With RPBE at r²SCAN's lattice, we obtain for F on O's site next to N on O's site in wurtzite ZnO (P63mc) (charge 0, Cs symmetry) a ⟨d(N–Zn)⟩ (defect N, 4 neighbors, 72-site cell, 1 k-point) of 1.906 Å and a ⟨d(F–Zn)⟩ (defect F, 3 neighbors, 72-site cell, 1 k-point) of 2.135 Å.